Computed values

When InSbSTe2 (R3m) is calculated with DFT (PBEsol), the D_calc is 6.418 g/cm^3, the mean nearest-neighbour (NN) spacing is 2.850 Å, the lattice parameter a is 3.948 Å, the c-axis lattice parameter is 30.13 Å and the average distance from the In site to its 6 nearest neighbors is 2.881 Å. When ZrTi3Si8 (Amm2) (+0.75% uniaxial strain along [100]) is calculated with DFT (r2SCAN), the longest Si–neighbour distance in the first coordination sphere is 3.169 Å and the average Poisson strain is -0.187 %. When a sheet of InGaSe2 (+0.75% biaxial strain in its plane) is calculated with DFT (PBEsol) (remark: without LO-TO splitting), the top zone-centre optical mode is 270 cm-1. We ran LDA (VWN) on VWCrN3 (P3m1) (on the lattice of TaWCrN3) (remark: doubtful: the result may owe much to the strain of another method's geometry) and found that its net spin moment is 0.28 μB per atom. We ran DFT (PBE) on IrO2 (P42/mnm) (-4.5% biaxial strain in the (001) plane) and found that its lattice strain Δd/d0 of the (001) planes is 2.785 %. We ran DFT (PBEsol) on CsKPdF6 (F-43m) and found that its B0 is 16 GPa. We ran GLLB-SC on a sheet of Sn3Ge5S4Se4 (+1% biaxial strain in its plane) and found that its hole effective mass mh* harmonically averaged over directions is 0.242 m0. When LiCuH2 (R-3m) (started as R-3m) is calculated with MACE-MPA-0 (machine-learned potential), the average volume per atom is 9.4 Å^3/atom.